Computed values

With HSE06+D3(BJ), we obtain for trigonal Pt3ZrTeSe7 (space group P3m1, trigonal) (under an applied pressure of 2 GPa) an electronic density of states near the Fermi level (within about 0.4 eV) of 0.187 states/eV per atom.
Calculations on trigonal Ga3B3N4P2 (space group P3m1, trigonal) with r²SCAN+rVV10 yield an electronic density of states near the Fermi level (within about 0.4 eV) of 0.089 states/eV per atom.
With HSE06, we obtain for tetragonal Zr2PtSiGe (space group I4/m, tetragonal) an electronic density of states near the Fermi level (within about 0.4 eV) of 0.336 states/eV per atom.
With optB88-vdW, we obtain for trigonal VZr3Se5Te3 (space group P3m1, trigonal) (at the lattice parameters of VPt3Se5Te3) an electronic density of states near the Fermi level (within about 0.4 eV) of 0.436 states/eV per atom, a near-EF spin polarization of 42.28 % and a maximum atom-resolved spin moment of 1.774 μ_B.